| compound | space group | case | functional | remark | result |
|---|---|---|---|---|---|
| Pt₃Ba | R3̄m | La-on-Ba substitution (La_Ba), sublattice concentration 1/8 | BEEF-vdW | - | density of states within about 0.4 eV of the Fermi level 0.492 states/eV per atom |
| Ba₂CN₂BrI | Cm | neutral N-on-Br antisite defect (N_Br), 28-site supercell | HSEsol | - | theoretical widest gap near the Fermi level 2.748 eV; theoretical gap between filled and empty levels 2.748 eV; net spin moment of the cell 2 μB; largest spin moment on one atom 1.811 μB |
| Ca2Pt4GaSi3 | C222 | As substituting for Si (5-fold site), 1 in 9 | DFT-PBEsol | - | density of states within about 0.4 eV of the Fermi level 0.414 states/eV per atom |
| Ga₂Zr₂Hf | P4/mbm | - | DFT-r2SCAN | - | lattice constant a 7.271 Å; lattice constant c 3.720 Å; density 8.452 g/cm³; mean distance to the nearest neighbour 2.705 Å; mean distance from Hf to its 4 nearest neighbours 2.878 Å |
| La3ZnN | R-3c | (11-20) surface, 7.0 Å film | DFT-r2SCAN | - | theoretical band gap 0.00 eV |
| Zr₈C₃N₅ | Cm | neutral N vacancy defect (Vac_N) (site 4 of 5), 48-site supercell | r2SCAN+rVV10 | doubtful | density of states within about 0.4 eV of the Fermi level 0.251 states/eV per atom |
| Zr₃C₂Sn | P6₃/mmc | neutral Zr vacancy defect (Vac_Zr) (6-fold site), 36-site supercell | DFT-PBEsol | - | density of states within about 0.4 eV of the Fermi level 0.297 states/eV per atom |
| La₆CN₂O₃ | C2/m | neutral La vacancy defect (Vac_La) (next to 2 C, 1 N and 3 O), 36-atom supercell, referenced to the pure elements | WC | doubtful: it includes the strain energy of another functional's geometry | defect formation energy 4.28 eV |
| Nb6PtAg | Pm-3 | Li substituting for Ag, 1 in 4 | r2SCAN+rVV10 | - | density of states within about 0.4 eV of the Fermi level 0.970 states/eV per atom |
| WMnN₂ | P6₃/mmc | Sn-on-W substitution (Sn_W), sublattice concentration 1/8 | optPBE-vdW | - | density of states within about 0.4 eV of the Fermi level 0.451 states/eV per atom; spin polarisation near the Fermi level -16.68 %; largest spin moment on one atom 2.147 μB |
| TaAlB | Cmcm | - | PET-OMat-S (machine-learned potential) | - | volume 12.7 Å³ per atom |
| Al₂Mo₂Ti | - | (100)-oriented film, around 10 Å in thickness, indices relative to the ordered structure's axes | DFT-PBEsol | - | work function 4.34 eV |